r²SCAN predicts that NbNF [I41md] has a formation energy from the elements of -1.69 eV/atom. r²SCAN predicts that intermetallic TaNiPt2 [I4/mmm, tetragonal] has a formation energy from the elements of -0.69 eV/atom.